| Crystal | System | Functional | Remark | Co 2p3/2 relative binding energy (substrate line set to zero) [eV] |
|---|---|---|---|---|
| Co(0001) (clean surface) | surface Co atom (bonded to 9 Co, and to I of the adsorbate; 0.1 Å above the adsorbate-free surface's top heavy atom; one of 3 alike) beside reacted EtI (split into C2H5 (on Co) and I (on Co)), θ = 1.19 nm⁻² | PBEsol ΔSCF on r2SCAN+rVV10 geometries | its lab check passed, but had no case like this; other products may be lower; about the mean of a spin-split line | -0.20 |
| clean Si-Co-Si trilayer-terminated CoSi2(111) | surface Co atom (bonded to 7 Si, and to Cl of the adsorbate; 0.5 Å below the adsorbate-free surface's top heavy atom) beside reacted SiMe2Cl2 (split into C2H6ClSi (on Co) and Cl (on Co and Si)), θ = 0.91 nm⁻² | PBEsol ΔSCF on r2SCAN+rVV10 geometries | its lab check passed, but had no case like this; other products may be lower | -0.26 |